- polar orthorhombic hafnium dioxide [Pca2<sub>1</sub>], Ti atom occupying a Hf lattice site (TiHf), total spin moment of 1 μB in the -1 charge state and 2 μB in the -2 charge state: HISS (remark: such values missed their lab check) full width at half maximum of the emission band at 0 K for hole capture at charge -2 0.60 eV